- In–As–S glass (15 at.% In, 27 at.% As and 58 at.% S): r²SCAN+rVV10 (remark: a learned potential made the glass; this method failed its lab check; its conductivities tend to be low) AF thermal conductivity at room temperature 0.215 W/(m·K), thermal diffusivity coefficient at room temperature 0.144 mm²/s